At the HSE06 level, Pb4Se3Te (C2/m) shows a formation energy from the elements of -0.56 eV per atom.
At the rVV10 level, LaFBr2 (P63/mmc) shows a formation energy from the elements of -3.02 eV per atom.
At the PBEsol level, Ga6AlP5As2 (R3m) shows a formation energy from the elements of -0.39 eV per atom.
At the PBEsol level, BInTi3 (Pm-3m) shows a formation energy from the elements of -0.43 eV per atom.
At the PET-OMat-S (machine-learned potential) level, Al3CoNi2 (P4/mmm) shows a formation energy from the elements of -0.63 eV per atom.
At the RPA@r²SCAN level, CsK2P (Fm-3m) shows a formation energy from the elements of -0.30 eV per atom.
At the r²SCAN+D3(BJ)-ATM level, Ag2Br3INa2 (C2) (remark: doubtful: it includes the strain energy of another functional's geometry) shows a formation energy from the elements of -1.13 eV per atom.
According to r2SCAN, Se4O9 (R-3) (remark: doubtful: it includes the strain energy of another functional's geometry) has a formation energy from the elements of -0.55 eV per atom.